DFT results

Fe4Ni5Pt (space group C2/m) / DFT (r2SCAN) / mean Bader basin volume (Fe): 10.5 Å³ / mean Bader basin volume (Ni): 11.4 Å³ / mean Bader basin volume (Pt): 17.6 Å³